First-principles data

GGA-PBEsol predicts that a cluster of 3 Re atoms on the clean β-Mo2N(001) surface (lowest flat-lying form) has a shortest Re-Re internuclear distance in the cluster of 2.46 Å, a shortest bond length to surface N of 1.93 Å, a qB(cluster) of -0.64 e, a total Hirshfeld spin moment of the cluster of 0.0 μB and an adhesion energy of the cluster to the support, without cluster relaxation energy (positive = attractive) of 13.57 eV. r2SCAN+rVV10 gives the reaction Al-O + NH3 → Al-NH2 + H-O of one molecule with one Al-O bond in Al2SiO5 in non-crystalline form (at one 1.7 Å bond picked for a low transition state, with the attacked Al bonded to 4 O, and the leaving O to 2 Al at an angle of 126° to the bond, before the molecule comes) (remark: a learned potential made the glass) a Bader charge on Al at the site of attack of 2.48 e and a Bader charge q(O) of the leaving atom of -1.62 e. ωB97M-V/C-PCM//B3LYP-D4 predicts that the reaction of Si(CH3)3(NHSiF3) with H2O in water to give Si(CH3)3(NH2) and SiF3(OH) (undissociated molecules at 1 mol/L in pure water, no explicit solvent) (remark: checked against only a few measurements) has a change in Gibbs energy on reaction at 25 °C of -26.0 kJ/mol. HSE gives a N atom occupying an O lattice site next to a Ti atom occupying a Mg lattice site in rock-salt MgO (charge +2, spin 1/2, about C2v symmetry, nucleus: Mg with 5 O at 2.03 to 2.17 Å and 1 N at 2.18 Å, 2.18 Å from the atom with the most spin, mean of 4 alike) (remark: the isotropic part lacks core polarization) a ²⁵Mg HFC principal component Aii (smallest in magnitude) of -1.03 MHz, a ²⁵Mg A-tensor eigenvalue ranked second by absolute value of 1.58 MHz and a ²⁵Mg principal hyperfine coupling constant of largest magnitude of 1.59 MHz.